{"formula": "Ti3TaRh4", "sg": "Pmma", "xc": "DFT-r2SCAN", "states at Fermi level with spin-orbit coupling [per eV per atom]": 0.81, "cohesive energy with spin-orbit coupling [eV/atom]": 6.01}